Simulation summary

According to r2SCAN+rVV10, interstitial Ti in BiSbTe3 in P2/m (an ordered alloy) (remark: this charge state isn't settled) has a nearest-neighbour distance d_NN of Ti (neighbour: Te), charge +2 of 2.83 Å.

According to DD-RSH-CAM, interstitial Ti in zinc-blende CdTe in F-43m has a nearest-neighbour distance d_NN of Ti (neighbour: Te), charge +3 of 2.72 Å, a nearest-neighbour distance d_NN of Ti (neighbour: Te), charge +2 of 3.09 Å and a nearest-neighbour distance d_NN of Ti (neighbour: Cd), charge +1 of 3.01 Å.